{"compound": "Na2PdS2", "space_group": "Cmc21", "method": "DFT-r2SCAN", "directionally averaged hole effective mass (harmonic mean) [m₀]": 1.706}
{"compound": "Ag2TeI6", "space_group": "P-31m", "method": "r2SCAN+D3(BJ)", "remark": "doubtful", "directionally averaged hole effective mass (harmonic mean) [m₀]": 0.857}
{"compound": "Pb3CdS4", "space_group": "R-3m", "method": "DFT-r2SCAN", "directionally averaged hole effective mass (harmonic mean) [m₀]": 0.314}
{"compound": "MgZn2Sc2O6", "space_group": "R3m", "method": "DFT-r2SCAN", "directionally averaged hole effective mass (harmonic mean) [m₀]": 1.035}
{"compound": "Mg3Cd2ZnS6", "space_group": "P3m1", "method": "r2SCAN+D3(BJ)-ATM", "directionally averaged hole effective mass (harmonic mean) [m₀]": 0.654}
{"compound": "ZrGeO4", "space_group": "C2221", "method": "vdW-DF-cx", "remark": "doubtful", "directionally averaged hole effective mass (harmonic mean) [m₀]": 2.916}
{"compound": "Li3Cl2At", "space_group": "Imm2", "method": "DFT-PBEsol", "remark": "doubtful", "directionally averaged hole effective mass (harmonic mean) [m₀]": 0.805}
{"compound": "Cs2HfCl2I4", "space_group": "C2/m", "method": "r2SCAN+D3(BJ)", "directionally averaged hole effective mass (harmonic mean) [m₀]": 1.402, "maximum phonon frequency at Γ (simulation cell) [1/cm]": 294.4}